{"formula": "rhombohedral NaGdSe2", "sg": "R-3m", "case": "-2.4% biaxial (0001) strain at constant perpendicular cell length", "xc": "DFT (PBEsol)", "remark": "without LO-TO splitting", "highest optical phonon frequency at Γ [cm⁻¹]": 193}
{"formula": "tetragonal BaSiN2", "sg": "I-42d", "case": "biaxial ε_∥ = +0.8%, (110) plane", "xc": "HSE06 hybrid DFT", "remark": "without LO-TO splitting", "highest optical phonon frequency at Γ [cm⁻¹]": 1000}
{"formula": "monoclinic InGaPSb", "sg": "P2_1/m", "xc": "PET-OMat-S (machine-learned potential)", "remark": "without LO-TO splitting", "highest optical phonon frequency at Γ [cm⁻¹]": 299}
{"formula": "cubic WMnNiAl", "sg": "F-43m", "xc": "MACE-MPA-0 (machine-learned potential)", "remark": "without LO-TO splitting", "highest optical phonon frequency at Γ [cm⁻¹]": 308}
{"formula": "trigonal WMoS3Se", "sg": "P3m1", "xc": "rev-vdW-DF2", "remark": "without LO-TO splitting", "highest optical phonon frequency at Γ [cm⁻¹]": 454}
{"formula": "trigonal Mg2Al2S2Se3", "sg": "P-3m1", "case": "uniaxial [1-100] strain of -4.5%", "xc": "PET-OMAD-S+D3(BJ) (machine-learned potential)", "remark": "without LO-TO splitting", "highest optical phonon frequency at Γ [cm⁻¹]": 575}
{"formula": "trigonal SrZrSO6", "sg": "P312", "case": "sheared by +3.6% between the [11-20] and [0001] axes", "xc": "r2SCAN meta-GGA", "remark": "without LO-TO splitting", "highest optical phonon frequency at Γ [cm⁻¹]": 754}
{"formula": "rhombohedral tellurium disulfide", "sg": "R-3m", "case": "biaxial ε_∥ = -1%, (0001) plane", "xc": "DFT-LDA", "remark": "without LO-TO splitting", "highest optical phonon frequency at Γ [cm⁻¹]": 302}